First-principles data

crystal, symmetry, case, functional, E_form [eV per atom]
Rb4Ag33Cl2, P-3, -, r2SCAN+rVV10, -0.20
NbSiP, Pnma, -, r²SCAN, -0.68
Ir2OsAs2S4, P21/c, treated as non-magnetic, r²SCAN, -0.59
RuOF2, P6/mmm, -, r²SCAN, -1.63
GeW2TeSe4, P3, -, r²SCAN, -0.44
YAlGeTe, P-3m1, -, r²SCAN, -0.84
TiGeO4, Cmmm, -, r2SCAN+rVV10, -2.63
SrZrN2, P4/nmm, -, r²SCAN, -1.56
MgAl2HfN4, R-3m, -, r²SCAN, -1.50
CsHf6Te2, I4/mmm, -, r2SCAN+rVV10, -0.44
BeTe (beryllium telluride), P42/mnm, -, r2SCAN+rVV10, -0.38
pyrite-type platinum dibismuthide, -, treated as non-magnetic, r2SCAN+rVV10, -0.27